Formula  Space group  Case  Functional  Remark  Result
amorphous Ga-Zn mixed oxide with a molar Ga-to-Zn ratio of 5:1  -  Ga atom (with a share of the trapped electrons; neighbours O at 1.87, 1.88 and 1.93 Å; nearest metal Ga at 2.40 Å; 1.57 Å from the defect) at an O vacancy (charge 0; the missing O was bonded to 3 Ga; nearest metals Ga at 1.4 Å, Ga at 1.6 Å, Ga at 2.6 Å, Ga at 3.3 Å and Ga at 3.3 Å)  LAK ΔSCF on r²SCAN geometries  not checked against measurements; a learned potential made the glass; includes a lasting rearrangement of the glass  XPS chemical shift ΔE_b of the Ga 2p level relative to its mean in the defect-free film -0.32 eV
clean (110) surface of tungsten  -  band of the C-C stretch of CH bonded to two C and Ru (mixed with the bend of CH bonded to two C and Ru; the higher in wavenumber of 2 such; 2 modes per cell) at the reacting site after the step RuCp2 → Ru(C5H5)* + C5H5*, simulation cell of 1.1 nm²  DFT (PBEsol)  not checked against measurements; the product may have lower forms  out-of-plane IR intensity per cell 0.3 km/mol
gas-phase dissociative ionization e⁻ + Mo(CO)5(SMe2) → Mo(CO)4(SMe2)⁺ + CO + 2 e⁻  -  -  B2GP-PLYP-D3(BJ)//ωB97X-D3(BJ)  not checked against measurements  thermochemical onset at 0 K 9.14 eV
a shorted capacitor of polar (Pca21) Hf0.5Zr0.5O2 (111) between Rh(111) electrodes  -  6 cation planes thick, ordered alloy, fcc Rh strained to fit the film, abrupt single-domain model, polarization counted from cubic fluorite, with 1/2 O removed for each outermost cation at its top interface, polarized toward the top interface  PBEsol on r²SCAN+rVV10 geometries  not checked against measurements  Δ(E_CBM − E_F) at the top interface relative to the stoichiometric termination -0.25 eV
the reaction AlCl3* → AlCl2* + Cl* on Al-terminated Al3Ti(110) precovered with 6.4 I per nm²  -  1.4 nm² cell  rev-vdW-DF2  the layer has a lower arrangement that the search missed; the saddle has no imaginary mode on a rigid slab; getting through the layer probably has a higher barrier; the saddle is mainly another motion than the bond's breaking  Al-Cl separation at the saddle point for the dissociating bond 3.23 Å; net adsorbate charge at the transition state from Bader analysis -1.04 e; ZPVE correction to the forward barrier height -0.01 eV
reaction MoH2Cp2* + H* → MoH2(Cp)* + CpH* on Si-terminated Mo5Si3(110)  -  -  harmonic transition-state theory on RPBE//rev-vdW-DF2  the path may rise further; only an estimate, as no saddle converged  log10 of the forward reaction rate per site in s⁻¹ at unit coverages and 200 °C 2.8; log10 of the forward reaction rate per site in s⁻¹ at unit coverages and 300 °C 4.8; log10 of the forward reaction rate per site in s⁻¹ at unit coverages and 400 °C 6.2; base-10 logarithm of the per-site reverse rate constant in s⁻¹ at 300 °C and unit coverages -9.3
Al substituting for Hf at the (-111) twin boundary in monoclinic HfO2  -  most stable site, charge -1, one solute atom per 1.32 nm²  DFT (r2SCAN)  no finite-size charge correction; the two grains differ in potential  nearest O neighbour distance from the Al solute 1.80 Å; Bader charge of the Al solute 2.58 e; site volume of the Al solute from Voronoi tessellation 9.0 Å^3
substitutional nitrogen (N_O) near the interface in an amorphous Al2O3-on-InGaZnO4 stack, both layers amorphous  -  0.4 Å into the amorphous Al2O3 from interface 2, at a site bonded to 2 Al + 2 In, Fermi level at the VBM of amorphous InGaZnO4, against N2 molecules and O2 molecules  DFT (r2SCAN)  one site in one model; includes a wider rearrangement of the stack; not checked against measurements  E_f (q = +2) 3.04 eV; E_f (q = +1) 4.17 eV
bare Ag(111) following fluorine adsorption, 20.8 × 10¹⁴ cm⁻² F added  -  reaction F(g) → F(surface), cell area 0.86 nm²  r²SCAN+rVV10  this method missed its lab check; a rebuilt layer, which a real surface needn't reach  mean differential reaction energy over the range from zero to this coverage -3.47 eV
interfacial O-vacancy–NH complex at the orthorhombic HfO2(100)/amorphous SiO2 interface  -  within orthorhombic-phase HfO2 at a distance of 0.3 Å from interface 1  TASK  one site in one model; a metastable level in HSE06; the same calculation in HSE06 missed its lab check  thermodynamic transition level (+1/0) with respect to the valence band maximum of orthorhombic HfO2 0.31 eV
CH2C(CH2)N(ads) → CH2CN(ads) + CH2(ads) on NiAl(100) with Al termination  -  -  r²SCAN+rVV10//rev-vdW-DF2  the same calculation in rev-vdW-DF2 missed its lab check  forward activation barrier from the adsorbed reactant 2.62 eV
otherwise clean (110)-oriented InAs surface  -  reaction PH3(g) + Cl* → PH2* + HCl(g) (exchange with a surface group; the molecule's H atom bonds to the surface group's Cl atom, and the rest of the molecule stays on the surface) at a surface In atom, neighbouring As site occupied by H, cell area 1.57 nm²  r²SCAN+rVV10  not checked against measurements  reactant adsorption energy (negative if bound) -0.91 eV; reaction energy from separated reactants to separated products 1.02 eV
amorphous In-Ga mixed oxide with a molar In-to-Ga ratio of 2:1  -  In atom (bonded to 7 O; 2.36 Å from the defect) at interstitial H (charge -1; as a hydroxyl; nearest metals In at 2.1 Å, In at 2.4 Å, In at 2.4 Å, In at 2.7 Å and In at 2.8 Å)  DFT (r2SCAN)  not checked against measurements; a learned potential made the glass; the structure isn't a minimum in HSE06; it may ionize in a larger cell; metals trap two of the electrons, and in HSE06 such forms are almost never as stable as charge +1; without the cell's charged background, about 0.2 eV higher per unit of positive charge; with the core hole its sign may differ  initial-state In 1s core-level binding energy shift relative to the In average in the defect-free film 0.08 eV; In 1s binding energy shift without final-state effects, relative to the same atom in the absence of the defect 0.11 eV
SiHCl2* on Si-terminated RhSi(011) (MnP prototype, b < a < c) at a preadsorbed Si coverage of 12.6 nm⁻²  -  A = 1.58 nm²  optB88-vdW//rev-vdW-DF2  the same calculation in rev-vdW-DF2 missed its lab check on clean surfaces; the search may have missed a lower arrangement of the layer  reaction energy to form it from the gases HCl, SiH4 and H2 -2.54 eV
otherwise H-covered Si(110)  -  band of the rock of SiH3 bonded to Ge (2 modes per cell) at the reacting site after the step SiH4(g) → SiH3* + H* (at two bonded surface atoms (bare Ge and bare Ge)), 1.3 nm² cell  r²SCAN+rVV10  not checked against measurements; the product may have lower forms  out-of-plane IR intensity per cell 1.2 km/mol
gaseous NbF5(OMe2)⁺  -  doublet, in loosely held pieces, cation of: (dimethyl ether)pentafluoroniobium  ωB97X-D3(BJ)  -  zero-point energy E_ZP 2.430 eV
Si3N4/Si(001) stack  -  Si atom (bonded to 1 N at 1.78 Å and 3 Si at 2.36 to 2.55 Å; 2.5 Å from the defect's centre; 1.5 Å into the Si from the interface) at a Si vacancy (charge -1; spin moment 1 μB; 3.8 Å into the Si from the interface) in a stack  PBEsol ΔSCF on HSE06 geometries  atoms' shifts narrowly missed their lab check; one small model of the interface; the mean of any spin-split line; atoms move off their sites; the frozen core made Si's shifts 12% too large in test molecules  ΔE_B(Si 2p) relative to the same atom in the defect-free system 0.48 eV
B substituting for Si at the (211) twin boundary in C11b WSi2  -  one solute atom per 0.85 nm²  DFT (r2SCAN)  not checked against measurements  free surface segregation energy E_seg (bulk WSi2 substitutional reference, solute in its lowest-energy site on either fracture surface, exothermic negative) -0.20 eV
α-gallium(III) nitride  -  complex formed by Ga-site Mn and Ga-site B, charge +1, spin 3/2, about C1 symmetry, nucleus: Ga with 4 N at 1.93 to 2.01 Å, 3.24 Å from the atom with the most spin  DD-PBE0 on HSE06 geometries  -  ⁶⁹Ga quadrupolar coupling constant C_Q 16.6 MHz; N↑ − N↓ in the atom's Voronoi cell 0.009 electrons
hydroxylated (101) face of α-cristobalite SiO2 with 4.9 OH nm⁻² present as single silanols  -  loss peak (mostly the O-H stretch of hydrogen-bonded OH bonded to Si) in the infrared difference spectrum (after less before, reacting groups only, field normal to the surface, 20 cm-1 line width) of the step O-HfCl3* + NH3 → O-HfCl2(NH2)* + HCl (earlier: HfCl4 binds at O-H and loses Cl as HCl), simulation cell of 1.6 nm²  r²SCAN+rVV10  such values missed their lab check in r2SCAN+rVV10; the product may have lower forms  harmonic vibrational wavenumber ν̃ 3634 cm^-1
thermal ALD of CuAl on Al/Cu-terminated η2-CuAl(001) (axes b < c < a) from Cu(P(CH3)3)Cp, then AlI3, then H2  -  doses: 10 Pa for 2 s then 100 Pa for 10 s then 100 Pa for 10 s, with 5 s purges  a mean-field microkinetic model on rev-vdW-DF2 (worse than guessing on published processes)  this model missed its lab check; the precursor already loosens a ligand as it lands; the model has no sink for the precursor's carbon, so any that stays limits growth; self-limited growth, off the film's composition, with solid C favoured  net Al atom uptake per ALD cycle at 300 °C 0.00 atoms/nm²; net Cu atom uptake per ALD cycle at 300 °C 1.0 atoms/nm²; net Al atom uptake per ALD cycle at 400 °C 0.00 atoms/nm²; net Cu atom uptake per ALD cycle at 400 °C 5.5 atoms/nm²
zinc-blende SiGe  F-43m  Y on Si's site, an ordered alloy, charge 0, spin 1/2, about Cs symmetry, nucleus: Si with 4 Ge at 2.39 to 2.40 Å, 5.5 Å from the atom with the most spin, mean of 3 alike  PBEsol on HSE06 geometries  sensitive to the k-mesh; rough, as it's sensitive to the k-mesh; the isotropic part lacks core polarization  ²⁹Si Fermi contact term -15.4 MHz; ²⁹Si dipolar hyperfine coupling T (A∥ = a_iso + 2T) -2.19 MHz
6-atom zinc cluster on oxygen-covered Mo(110) (1/2 monolayer, three-fold hollows, 2×1)  -  most stable configuration found, no reaction with the surface  r²SCAN+rVV10  this method missed its lab check; a larger cell may hold a lower, longer shape; the flat form isn't level  island binding energy per atom with respect to well-separated adatoms (> 0 if bound) 0.28 eV; energy to remove one atom from the cluster as an isolated adatom 0.37 eV; E/atom above the bulk metal 0.32 eV; E_b = (E_slab + n E_atom − E_cluster/slab)/n 1.37 eV; fragmentation energy, N → 3 + 3 atoms, both fragments adsorbed 0.04 eV
homogeneous gas-phase protolytic reaction between Sn(CH3)4 and N2H4 producing Sn(NH2NH)(CH3)3 and CH4  -  -  transition-state theory with Eckart tunneling on CCSD(T)//ωB97X-D3(BJ)  the same calculation in ωB97M-V missed its lab check on rates; its basis overbinds saddles with such heavy atoms, so the barrier is probably too low  decadic logarithm of the reaction rate constant in cm³ per molecule per second at 100 °C in the high-pressure limit -36.7; decadic logarithm of the reaction rate constant in cm³ per molecule per second at 200 °C in the high-pressure limit -31.8; decadic logarithm of the reaction rate constant in cm³ per molecule per second at 300 °C in the high-pressure limit -28.5; decadic logarithm of the reaction rate constant in cm³ per molecule per second at 400 °C in the high-pressure limit -26.2
ZnTe  F-43m  vacancy of Zn next to interstitial H, in its lowest form at each charge  DFT (r2SCAN)  not checked against measurements  P_min (q = 0), lowest principal value of the elastic dipole tensor P_ij (P > 0 for expansion) -4.6 eV; median of the three elastic dipole tensor eigenvalues for the defect with charge 0 (positive when the crystal tends to expand) -1.1 eV; highest principal component of the elastic dipole tensor, P_max (charge state 0, positive for expansion of the host) -0.5 eV
bare Co(0001) following chlorine adsorption, 4.8 × 10¹⁴ cm⁻² Cl added  -  cell area 0.63 nm²  r²SCAN+rVV10  -  mean net atomic charge (Bader) before modification, surface Co that gains 1 added Cl neighbours -0.02 e; mean Bader charge of surface Co bonded to 1 added Cl, after modification 0.15 e; initial mean bond distance to back-bonded Co neighbours, intact bonds, for surface Co that takes up 1 added Cl 2.442 Å; mean bond distance from surface Co carrying 1 added Cl to its back-bonded Co neighbors, intact bonds, after modification 2.455 Å
(110) face of bare niobium  -  ordered monolayer of the carboxylic acid C11H5F17O2 (R-COOH → RCOO* + ½ H2, R = 1H,1H,2H,2H-perfluorodecyl), 2.61 molecules/nm², 1 per cell  rev-vdW-DF2  a carboxylate has bent over, and binds through its carbon too  number of gauche torsions along the tails, N_g 0 per cell; average number of bonds to the surface 8 per molecule; mean bond length between adsorbate O and surface Nb 2.21 Å; mean bond length between adsorbate C and surface Nb 2.49 Å
amorphous In-Zn mixed oxide with a molar In-to-Zn ratio of 1:5  -  O atom (bonded to 4 Zn; 2.49 Å from the defect) at an O vacancy (charge +2; the missing O was bonded to 1 In and 3 Zn; nearest metals Zn at 2.2 Å, In at 2.3 Å, Zn at 2.3 Å, Zn at 2.5 Å and Zn at 3.3 Å)  LAK on r²SCAN geometries  such values missed their lab check; a learned potential made the glass  ¹⁷O quadrupole coupling constant (C_Q) 1.38 MHz
amorphous mixed oxide of indium, gallium and zinc in the atomic proportions 5:1:6  -  O atom (bonded to 4 In; 3.08 Å from the defect) at an O vacancy holding two H (charge 0; as two H on metals; the missing O was bonded to 1 In and 2 Zn; nearest metals Zn at 1.9 Å, In at 2.1 Å, Zn at 2.1 Å, Zn at 2.8 Å and Zn at 3.0 Å)  DFT (r2SCAN)  such values missed their lab check; a learned potential made the glass; includes a lasting rearrangement of the glass  ¹⁷O quadrupole coupling constant (C_Q) -1.95 MHz; η (EFG) 0.41
zircon-type ZrSiO4  -  complex formed by an O-site vacancy and Si-site P, charge 0, spin 1/2, about Cs symmetry, nucleus: Zr with 7 O at 2.15 to 2.29 Å, with the most spin  r²SCAN on HSE06 geometries  not checked against measurements  ⁹¹Zr nuclear quadrupole coupling constant (NQCC) 14.5 MHz
amorphous mixed oxide of indium, gallium and zinc in the atomic proportions 1:1:4  -  Zn atom (neighbours O at 1.94, 1.95 and 2.04 Å; H at 1.71 Å; nearest metal Ga at 2.76 Å; 1.71 Å from the defect) at an O vacancy holding one H (charge 0; as H on metal; the missing O was bonded to 1 In and 2 Zn; nearest metals Zn at 1.8 Å, Zn at 1.9 Å, In at 2.5 Å, Zn at 2.8 Å and In at 3.0 Å)  LAK on r²SCAN geometries  a learned potential made the glass; this form is never the stable one in HSE06  atomic s spin population ρ_s in the PAW sphere 0.003 electrons; p-orbital spin population in the atom's PAW sphere 0.005 electrons; l = 2 spin population in the atom's PAW augmentation sphere 0.007 electrons
SiH2I2 coadsorbed with a pre-existing Cp adlayer (1.9 per nm²) on Co/Si-terminated CoSi(100)  -  A = 1.56 nm²  rev-vdW-DF2  it may split as it lands  shortest Si–Co bond length between adsorbate and surface 2.18 Å; shortest H–Co bond length between adsorbate and surface 1.54 Å; shortest I–Co bond length between adsorbate and surface 2.61 Å; longest I-Si bond length in the adsorbate 2.71 Å; longest Si-H bond length in the adsorbate 1.84 Å